Computed values

We ran DFT-HSE06 on a native O interstitial ($\mathrm{O_{i}}$) in bixbyite indium(III) oxide (charge +1, spin 1/2, about C1 symmetry, nucleus: In with 6 O at 2.08 to 2.26 Å, 2.18 Å from the atom with the most spin) and found that its e²Qq/h of ¹¹⁵In is 222 MHz, its asymmetry parameter of the electric-field-gradient (EFG) tensor is 0.41, its site spin magnetisation (Voronoi-cell integration) is -0.003 electrons, its atomic s spin population ρ$_{s}$ (PAW sphere) is -0.002 electrons and its spin-up minus spin-down p occupation in the atom's PAW sphere is -0.003 electrons.